Simulation summary

Task: estimate the DD-RSH-CAM result for the As self-interstitial in HfAs2O7 in P21/c, monoclinic (remark: further charges may be stable).
Answer: transition level ε(3+/2+) measured from the VBM 4.09 eV, transition level ε(3+/2+) measured down from the CBM 4.78 eV, transition level ε(2+/1+) measured from the VBM 5.10 eV, transition level ε(2+/1+) measured down from the CBM 3.78 eV, transition level ε(1+/0) measured from the VBM 5.53 eV and transition level ε(1+/0) measured down from the CBM 3.35 eV

Task: estimate the r²SCAN result for the (-1 1 2) face of Y3NbO7 in P-1, triclinic (top layer O, then O and O).
Answer: out-of-plane displacement of outer oxygen atoms (positive away from the slab centre) -0.13 Å

Task: estimate the r²SCAN result for the (1 0 2) face of ScMgPt2Ga4 in Amm2, orthorhombic (top layer a half-occupied layer of Mg, then Sc).
Answer: work function 3.5 eV

Task: estimate the r²SCAN result for a random solid solution of In0.875Mo0.125N in P63mc, hexagonal.
Answer: mean magnitude of ms(Mo) inside atomic spheres 1.05 μB